Calculated properties

Compound, Symmetry, Case, Method, Remark, Defect formation enthalpy ΔH_f [eV]
Ca5Bi3, "P63/mcm, no. 193", "neutral vacancy on the calcium sublattice (V_Ca) (3-fold site), 32-atom cell, Ca-rich growth conditions", r2SCAN+SOC, doubtful: it includes the strain energy of another functional's geometry, 1.33
Al4CN2O, "I-42m, no. 121", "neutral vacancy on the carbon sublattice (V_C), relative to the pure elements, supercell of 40 atoms", mBEEF, doubtful: it includes the strain energy of another functional's geometry, 4.36
Cs₂NaScH₆, Fm-3m, "neutral Na on the Sc site, 40-atom host supercell, chemical potentials taken from the elemental phases", DFT-LDA, doubtful: it includes the strain energy of another functional's geometry, 5.26
Pb3Bi2S6, "P-1, no. 2", "neutral vacancy on the sulfur sublattice (V_S) (site 7 of 7), relative to the pure elements, supercell of 44 atoms", hybrid DFT (HSE06), doubtful: it includes the strain energy of another functional's geometry, 1.86
HfZr2SnSe8, "P-3m1, no. 164", "neutral antisite tin on the hafnium sublattice (Sn_Hf), relative to the pure elements, supercell of 48 atoms", r2SCAN+D3(BJ), -, 3.79
Ga2Al2N3P, R3m, "neutral P-on-Ga antisite (next to 1 N), 32-atom cell, from the pure elements", MACE-MPA-0 (machine-learned potential), doubtful, 0.65
Ga3AlP3Sb, Pmm2, "neutral Al-on-Sb antisite, 32-atom cell, from the pure elements", MACE-MPA-0 (machine-learned potential), -, 0.73
MgTi4InC2, "P-6m2, no. 187", "neutral antisite indium on the magnesium sublattice (In_Mg), relative to the pure elements, supercell of 32 atoms", DFT (PBEsol), -, -1.12
Sc2VPt9, P4/mmm, "neutral Pt-on-Sc antisite, 24-atom cell, from the pure elements", DFT (r2SCAN), doubtful: it includes the strain energy of another functional's geometry, 4.61
TaC, "P63/mmc, no. 194", "neutral vacancy on the carbon sublattice (V_C), 36-atom cell, Ta-rich growth conditions", DFT (PBEsol), -, 1.28
Ba4Ca3Mg, "P4/mmm, no. 123", "neutral vacancy on the calcium sublattice (V_Ca) (12-fold site), relative to the pure elements, supercell of 32 atoms", DFT (r2SCAN), doubtful: it relaxed to a cell whose proportions differ from the given one's by over 8%, 0.79
TaRu6Al5, "Cmmm, no. 65", "neutral vacancy on the ruthenium sublattice (V_Ru) (next to 7 Al, 6 Ru and 1 Ta), relative to the pure elements, supercell of 36 atoms", hybrid DFT (HSE06), doubtful: it includes the strain energy of another functional's geometry, 2.27
NaCu2H2Se2O10, "C2/m, no. 12", "neutral vacancy on the oxygen sublattice (V_O) (site 1 of 4), relative to the pure elements, supercell of 34 atoms", DFT-LDA, doubtful: it includes the strain energy of another functional's geometry, 3.14
Ba2MgAg2, "P4/mbm, no. 127", "neutral silver self-interstitial (Ag_i), relative to the pure elements, supercell of 30 atoms", DFT (r2SCAN), -, 0.29
ordered In0.5Ga0.5N, "Cc, no. 9", "neutral vacancy on the gallium sublattice (V_Ga) (site 2 of 2), relative to the pure elements, supercell of 32 atoms", N12, doubtful: it includes the strain energy of another functional's geometry, 6.97
Ba2CuGe3, "Fmmm, no. 69", "neutral antisite copper on the germanium sublattice (Cu_Ge) (site 1 of 2), relative to the pure elements, supercell of 24 atoms", DFT (PBEsol), -, 1.51
cristobalite-type PNO, "I212121, no. 24", "neutral oxygen self-interstitial (O_i), relative to the pure elements, supercell of 48 atoms", GAM, doubtful: it includes the strain energy of another functional's geometry, 1.53
CdZn2S2Te, P3m1, "neutral Zn-on-Cd antisite, 24-atom cell, from the pure elements", DFT-LDA, doubtful: it includes the strain energy of another functional's geometry, -0.10
PtPd4InGe, P4/mmm, "neutral Pd-on-Ge antisite, 28-atom cell, from the pure elements", DFT (r2SCAN), -, 3.49
InGa5As4Sb2, "P3m1, no. 156", "neutral vacancy on the gallium sublattice (V_Ga) (site 2 of 5), relative to the pure elements, supercell of 36 atoms", DFT-LDA, doubtful: it includes the strain energy of another functional's geometry, 2.09
TiCu6Al6, "C2/m, no. 12", "neutral antisite aluminum on the copper sublattice (Al_Cu) (site 2 of 2), relative to the pure elements, supercell of 26 atoms", DFT (r2SCAN), -, 0.49
NbMo3, "P4/mmm, no. 123", "neutral vacancy on the molybdenum sublattice (V_Mo) (next to 8 Mo), 32-atom cell, Nb-rich growth conditions", hybrid DFT (HSE06), doubtful: it includes the strain energy of another functional's geometry, 4.95
PbGe2Br6, "R-3m, no. 166", "neutral antisite germanium on the lead sublattice (Ge_Pb), relative to the pure elements, supercell of 36 atoms", rVV10, -, 0.78
TaSn2S4Se2, "P1, no. 1", "neutral vacancy on the selenium sublattice (V_Se) (next to 1 Sn and 2 Ta), relative to the pure elements, supercell of 36 atoms", r2SCAN+D3(BJ), -, 1.84